Simulation summary

Formula  Symmetry  Case  Method  Remark  Result
LaAsS  Pnma  holes  HSE06 with spin–orbit coupling  -  highest power factor over relaxation time (with a coefficient of at least 100 microvolt per K, 600 K) 12 ×10¹⁰ W/(m K² s)
CsHSi2O5  Pnma, no. 62  mobile electrons  r2SCAN with spin–orbit coupling  -  highest power factor over relaxation time (300 K) 2.9 ×10¹⁰ W/(m K² s); highest power factor over relaxation time (600 K) 8.5 ×10¹⁰ W/(m K² s); highest power factor over relaxation time (900 K) 15 ×10¹⁰ W/(m K² s)
defect chalcopyrite ZnAl2Te4  -  hole-type charge carriers  HSE06 with spin–orbit coupling  -  highest power factor over relaxation time (300 K) 7.2 ×10¹⁰ W/(m K² s); highest power factor over relaxation time (600 K) 22 ×10¹⁰ W/(m K² s); highest power factor over relaxation time (900 K) 39 ×10¹⁰ W/(m K² s)
BaAg2SnSe2S2  C2, no. 5  hole-type charge carriers  HSE06 with spin–orbit coupling  -  highest power factor over relaxation time (300 K) 2.9 ×10¹⁰ W/(m K² s); highest power factor over relaxation time (600 K) 7.8 ×10¹⁰ W/(m K² s); highest power factor over relaxation time (900 K) 14 ×10¹⁰ W/(m K² s)
MoSi2-type OsAl2  -  mobile electrons  r2SCAN with spin–orbit coupling  The undoped crystal's own electrons and holes change the coefficient by 10 μV/K or more up to 10¹⁹ per cm³ at 600 K and up to 10²⁰ at 900 K, and the second set's often at heavier doping and lower temperature too. Those values, of which some even have their sign reversed, hang on the gap, and on giving electrons and holes the same relaxation time. HSE06 gives these bands a gap of 1.05 eV  highest power factor over relaxation time (300 K) 24 ×10¹⁰ W/(m K² s); highest power factor over relaxation time (600 K) 70 ×10¹⁰ W/(m K² s); highest power factor over relaxation time (900 K) 110 ×10¹⁰ W/(m K² s)
Bi6HfO8(PO4)2  C2, no. 5  mobile electrons  r2SCAN with spin–orbit coupling  -  highest power factor over relaxation time (300 K) 6.0 ×10¹⁰ W/(m K² s); highest power factor over relaxation time (600 K) 12 ×10¹⁰ W/(m K² s); highest power factor over relaxation time (900 K) 17 ×10¹⁰ W/(m K² s)
AsSeI  P2_1/c, no. 14  mobile electrons  HSE06 with spin–orbit coupling  -  highest power factor over relaxation time (300 K) 6.9 ×10¹⁰ W/(m K² s); highest power factor over relaxation time (600 K) 18 ×10¹⁰ W/(m K² s); highest power factor over relaxation time (900 K) 26 ×10¹⁰ W/(m K² s)
ordered GeSe1.5S0.5  Cm, no. 8  mobile electrons  r2SCAN with spin–orbit coupling  -  highest power factor over relaxation time (with a coefficient of at least 100 microvolt per K, 600 K) 8.0 ×10¹⁰ W/(m K² s); highest power factor over relaxation time (with a coefficient of at least 100 microvolt per K, 900 K) 16 ×10¹⁰ W/(m K² s)
YCuMgTe3  P21/m  electrons  HSE06 with spin–orbit coupling  -  highest power factor over relaxation time (300 K) 4.3 ×10¹⁰ W/(m K² s); highest power factor over relaxation time (600 K) 13 ×10¹⁰ W/(m K² s); highest power factor over relaxation time (900 K) 23 ×10¹⁰ W/(m K² s)
Sr4As2O  I4/mmm, no. 139  hole-type charge carriers  HSE06 with spin–orbit coupling  -  highest power factor over relaxation time (300 K) 7.6 ×10¹⁰ W/(m K² s); highest power factor over relaxation time (600 K) 17 ×10¹⁰ W/(m K² s); highest power factor over relaxation time (900 K) 31 ×10¹⁰ W/(m K² s)
Ba3Hf2O5S2  I4/mmm, no. 139  mobile electrons  r2SCAN with spin–orbit coupling  -  highest power factor over relaxation time (300 K) 8.5 ×10¹⁰ W/(m K² s); highest power factor over relaxation time (600 K) 20 ×10¹⁰ W/(m K² s); highest power factor over relaxation time (900 K) 40 ×10¹⁰ W/(m K² s)
Ba2Sn3O8  C2/m, no. 12  mobile electrons  HSE06 with spin–orbit coupling  -  highest power factor over relaxation time (300 K) 2.6 ×10¹⁰ W/(m K² s); highest power factor over relaxation time (600 K) 7.2 ×10¹⁰ W/(m K² s); highest power factor over relaxation time (900 K) 13 ×10¹⁰ W/(m K² s)
Sr2NI  R-3m  holes  HSE06 with spin–orbit coupling  The holes are so heavy that they may hop rather than move in bands, which the calculation assumes  highest power factor over relaxation time (300 K) 17 ×10¹⁰ W/(m K² s); highest power factor over relaxation time (600 K) 22 ×10¹⁰ W/(m K² s); highest power factor over relaxation time (900 K) 25 ×10¹⁰ W/(m K² s)
HfNI  R-3m, no. 166  hole-type charge carriers  HSE06 with spin–orbit coupling  -  highest power factor over relaxation time (300 K) 4.2 ×10¹⁰ W/(m K² s); highest power factor over relaxation time (600 K) 12 ×10¹⁰ W/(m K² s); highest power factor over relaxation time (900 K) 21 ×10¹⁰ W/(m K² s)
Sr2Zn2O2SeS  P3m1  holes  HSE06 with spin–orbit coupling  -  highest power factor over relaxation time (300 K) 3.8 ×10¹⁰ W/(m K² s); highest power factor over relaxation time (600 K) 11 ×10¹⁰ W/(m K² s); highest power factor over relaxation time (900 K) 18 ×10¹⁰ W/(m K² s)
Na4SiO4  P-1, no. 2  mobile electrons  r2SCAN with spin–orbit coupling  -  highest power factor over relaxation time (300 K) 2.9 ×10¹⁰ W/(m K² s); highest power factor over relaxation time (600 K) 8.0 ×10¹⁰ W/(m K² s); highest power factor over relaxation time (900 K) 14 ×10¹⁰ W/(m K² s)
Ca6Si2O  Fm-3m, no. 225  mobile electrons  r2SCAN with spin–orbit coupling  The undoped crystal's own electrons and holes change the coefficient by 10 μV/K or more up to 10¹⁸ per cm³ at 600 K and up to 10¹⁹ at 900 K, and the second set's often at heavier doping and lower temperature too. Those values hang on the gap, and on giving electrons and holes the same relaxation time. r2SCAN usually makes a gap too narrow. HSE06 gives these bands a gap of 0.73 eV  highest power factor over relaxation time (with a coefficient of at least 100 microvolt per K, 600 K) 12 ×10¹⁰ W/(m K² s); highest power factor over relaxation time (with a coefficient of at least 100 microvolt per K, 900 K) 22 ×10¹⁰ W/(m K² s)
CaAl2Si2-type BaCd2As2  P-3m1, no. 164  hole-type charge carriers  r2SCAN with spin–orbit coupling  The undoped crystal's own electrons and holes change the coefficient by 10 μV/K or more up to 10¹⁹ per cm³ at 900 K, and the second set's often at heavier doping and lower temperature too. Those values hang on the gap, and on giving electrons and holes the same relaxation time. r2SCAN usually makes a gap too narrow. HSE06 gives these bands a gap of 0.88 eV  highest power factor over relaxation time (with a coefficient of at least 100 microvolt per K, 300 K) 5.1 ×10¹⁰ W/(m K² s); highest power factor over relaxation time (with a coefficient of at least 100 microvolt per K, 600 K) 22 ×10¹⁰ W/(m K² s)
Ba2MgBiSb  Cmc2_1, no. 36  mobile electrons  HSE06 with spin–orbit coupling  -  highest power factor over relaxation time (300 K) 4.0 ×10¹⁰ W/(m K² s); highest power factor over relaxation time (600 K) 11 ×10¹⁰ W/(m K² s); highest power factor over relaxation time (900 K) 18 ×10¹⁰ W/(m K² s)
CuGa3As2Te2  P-4m2, no. 115  mobile electrons  r2SCAN with spin–orbit coupling  The undoped crystal's own electrons and holes change the coefficient by 10 μV/K or more up to 10¹⁸ per cm³ at 600 K and up to 10¹⁹ at 900 K, and the second set's often at heavier doping and lower temperature too. Those values hang on the gap, and on giving electrons and holes the same relaxation time. r2SCAN usually makes a gap too narrow. HSE06 gives these bands a gap of 0.80 eV  highest power factor over relaxation time (with a coefficient of at least 100 microvolt per K, 300 K) 4.2 ×10¹⁰ W/(m K² s); highest power factor over relaxation time (with a coefficient of at least 100 microvolt per K, 600 K) 16 ×10¹⁰ W/(m K² s); highest power factor over relaxation time (with a coefficient of at least 100 microvolt per K, 900 K) 47 ×10¹⁰ W/(m K² s)
NaAu(IO3)4  P1, no. 1  mobile electrons  r2SCAN with spin–orbit coupling  -  highest power factor over relaxation time (300 K) 11 ×10¹⁰ W/(m K² s); highest power factor over relaxation time (600 K) 11 ×10¹⁰ W/(m K² s); highest power factor over relaxation time (900 K) 8.7 ×10¹⁰ W/(m K² s)
MgAl2Cl8  C2/c, no. 15  mobile electrons  HSE06 with spin–orbit coupling  -  highest power factor over relaxation time (300 K) 2.8 ×10¹⁰ W/(m K² s); highest power factor over relaxation time (600 K) 7.7 ×10¹⁰ W/(m K² s); highest power factor over relaxation time (900 K) 13 ×10¹⁰ W/(m K² s)
Ba3B2N4  P2_12_12_1, no. 19  mobile electrons  r2SCAN with spin–orbit coupling  -  highest power factor over relaxation time (300 K) 5.6 ×10¹⁰ W/(m K² s); highest power factor over relaxation time (600 K) 12 ×10¹⁰ W/(m K² s); highest power factor over relaxation time (900 K) 17 ×10¹⁰ W/(m K² s)
MoP4  C2/c, no. 15  mobile electrons  r2SCAN with spin–orbit coupling  The undoped crystal's own electrons and holes change the coefficient by 10 μV/K or more up to 10²⁰ per cm³ at 300 K, up to 10²⁰ at 600 K and up to 10²¹ at 900 K, and the second set's often at heavier doping and lower temperature too. Those values hang on the overlap, and on giving electrons and holes the same relaxation time. r2SCAN can close a real gap. HSE06 gives these bands a gap of 0.03 eV  highest power factor over relaxation time (300 K) 5.4 ×10¹⁰ W/(m K² s); highest power factor over relaxation time (600 K) 16 ×10¹⁰ W/(m K² s); highest power factor over relaxation time (900 K) 25 ×10¹⁰ W/(m K² s)
Ag2As3  C2/m  holes  HSE06 with spin–orbit coupling  -  highest power factor over relaxation time (300 K) 19 ×10¹⁰ W/(m K² s); highest power factor over relaxation time (600 K) 42 ×10¹⁰ W/(m K² s); highest power factor over relaxation time (900 K) 59 ×10¹⁰ W/(m K² s)
KSr4(BO3)3  Ama2, no. 40  mobile electrons  r2SCAN with spin–orbit coupling  -  highest power factor over relaxation time (300 K) 2.9 ×10¹⁰ W/(m K² s); highest power factor over relaxation time (600 K) 8.2 ×10¹⁰ W/(m K² s); highest power factor over relaxation time (900 K) 15 ×10¹⁰ W/(m K² s)
NaCuTe  P4/nmm, no. 129  mobile electrons  HSE06 with spin–orbit coupling  -  highest power factor over relaxation time (with a coefficient of at least 100 microvolt per K, 300 K) 1.5 ×10¹⁰ W/(m K² s); highest power factor over relaxation time (with a coefficient of at least 100 microvolt per K, 600 K) 4.3 ×10¹⁰ W/(m K² s)
4H-SnS2  P6_3mc, no. 186  hole-type charge carriers  r2SCAN with spin–orbit coupling  -  highest power factor over relaxation time (300 K) 26 ×10¹⁰ W/(m K² s); highest power factor over relaxation time (600 K) 63 ×10¹⁰ W/(m K² s); highest power factor over relaxation time (900 K) 90 ×10¹⁰ W/(m K² s)
Ca2Ni3O8  C2/m, no. 12  hole-type charge carriers  r2SCAN+U with spin–orbit coupling  The undoped crystal's own electrons and holes change the coefficient by 10 μV/K or more up to 10¹⁹ per cm³ at 900 K, and the second set's often at heavier doping and lower temperature too. Those values hang on the gap, and on giving electrons and holes the same relaxation time. HSE06 gives these bands a gap of 2.47 eV  highest power factor over relaxation time (300 K) 11 ×10¹⁰ W/(m K² s); highest power factor over relaxation time (600 K) 17 ×10¹⁰ W/(m K² s); highest power factor over relaxation time (900 K) 19 ×10¹⁰ W/(m K² s)
cotunnite HfO2  Pnma  holes  HSE06 with spin–orbit coupling  -  highest power factor over relaxation time (300 K) 23 ×10¹⁰ W/(m K² s); highest power factor over relaxation time (600 K) 55 ×10¹⁰ W/(m K² s); highest power factor over relaxation time (900 K) 74 ×10¹⁰ W/(m K² s)
BaGaSnH  P3m1, no. 156  mobile electrons  r2SCAN with spin–orbit coupling  The undoped crystal's own electrons and holes change the coefficient by 10 μV/K or more up to 10¹⁸ per cm³ at 900 K, and the second set's often at heavier doping and lower temperature too. Those values hang on the gap, and on giving electrons and holes the same relaxation time. r2SCAN usually makes a gap too narrow. HSE06 gives these bands a gap of 0.69 eV  highest power factor over relaxation time (with a coefficient of at least 100 microvolt per K, 300 K) 17 ×10¹⁰ W/(m K² s)
YScW2N6  C2/c, no. 15  mobile electrons  r2SCAN with spin–orbit coupling  -  highest power factor over relaxation time (300 K) 8.1 ×10¹⁰ W/(m K² s); highest power factor over relaxation time (600 K) 16 ×10¹⁰ W/(m K² s); highest power factor over relaxation time (900 K) 21 ×10¹⁰ W/(m K² s)